[r2SCAN+rVV10] tetragonal Ba₈As₄OF₂ (I4/mmm): hole eff. mass (ab plane) = 0.38 m₀, mh* (∥ c) = 2.9 m₀
[r2SCAN meta-GGA] orthorhombic AmP₂O₇ (Pca2₁): average volume of americium atoms by Bader partitioning = 16.4 Å^3, average volume of phosphorus atoms by Bader partitioning = 2.8 Å^3, average volume of oxygen atoms by Bader partitioning = 18.0 Å^3
[r2SCAN meta-GGA] tetragonal Hf₃VRu₂ (P4/mmm): Hf-5d N(EF) per eV per Hf atom = 0.22, V-3d N(EF) per eV per V atom = 0.19, Ru-4d N(EF) per eV per Ru atom = 0.13
[r2SCAN meta-GGA] Ba2PdGa3Ge4 (P-4m2): ωp = 3.89 eV, vF,rms = 6.49 ×10⁵ m/s, ρ·λ = 26.1 ×10⁻¹⁶ Ω m², smallest intraband plasma frequency = 1.21 eV, highest plasma frequency ωp in any direction = 4.68 eV, best-axis ρλ = 18.8 ×10⁻¹⁶ Ω m²